Calculated properties

| Formula | System | Method | Shortest distance from the molecule's Hf to an inhibitor's S [Å] | Height of the precursor's Hf above the undisturbed layer's top heavy atom [Å] |
|---|---|---|---|---|
| (2×1)-reconstructed Si(100) with each dimer capped by one NH<sub>2</sub> and one H (NH<sub>2</sub> groups all on the same side of the row) | HfCl4 adsorbed on a full inhibitor layer of butanethiol (bound by BuSH + NH2* → C4H9S* + NH3; 3.4 per nm²), 1.18 nm² supercell | r2SCAN+rVV10 | 2.80 | -1.3 |